{"compound": "gaseous AgCl(N2)", "system": "name: chloro(dinitrogen)silver", "method": "ωB97M-V//ωB97X-D3(BJ)", "Ag 5s share of the extra electron's orbital in the fragmented anion [%]": 75, "Cl 3p share of the extra electron's orbital in the fragmented anion [%]": 9, "share of the extra electron's orbital in the fragmented anion that lies outside the free atoms' occupied shells [%]": 13, "root-mean-square radius of the extra electron's orbital in the fragmented anion [Å]": 2.3}